Compound  Symmetry  Theory  Remark  Theoretical gap of one spin [eV]
manganese telluride Mn₃Te₈  R-3  HSE06  -  1.62
praseodymium palladium oxide PrPd₂O₄  I4₁/a  HSE06  4f levels left out  3.01